According to r²SCAN, LaCo2Cu (space group R3m) has a states at the Fermi level of 0.67 per eV per atom. At the r²SCAN level, BaPdCuGa2 (space group P4/nmm) shows a states at the Fermi level of 0.47 per eV per atom. At the r²SCAN level, Pt2NiSi (space group Fmmm) shows a states at the Fermi level of 0.26 per eV per atom. According to r²SCAN, Fe14CoAl (space group Cmmm) has a states at the Fermi level of 0.48 per eV per atom. According to r²SCAN, CaCu2GaAl (space group P4/nmm) has a states at the Fermi level of 0.43 per eV per atom. According to r²SCAN, Nd5Ir3 (space group P4/ncc) has a states at the Fermi level of 0.71 per eV per atom. According to r²SCAN, LaCuGa (space group Pnma) has a states at the Fermi level of 0.58 per eV per atom. At the r²SCAN level, CrMnInC (space group P-3m1) shows a states at the Fermi level of 0.29 per eV per atom. At the r²SCAN level, ScMg8Pd6 (space group R-3) shows a states at the Fermi level of 0.37 per eV per atom. According to r²SCAN, HoCoGe (space group Pnma) has a states at the Fermi level of 0.84 per eV per atom. At the r2SCAN+rVV10 level, La2YBi3 (space group P-3m1) shows a states at the Fermi level of 0.099 per eV per atom. According to r²SCAN, PdSb2O6 (space group P321) has a states at the Fermi level of 0.14 per eV per atom. According to r2SCAN+rVV10, Ge5SbTe7 (space group Cm) has a states at the Fermi level of 0.41 per eV per atom. At the r2SCAN+rVV10 level, AuSnTe (space group Pca21) shows a states at the Fermi level of 0.46 per eV per atom. According to r²SCAN, Ba2PdOsO6 (space group C2/m) has a states at the Fermi level of 0.059 per eV per atom. At the r²SCAN level, ScPt3 (space group P63/mmc) shows a states at the Fermi level of 0.73 per eV per atom.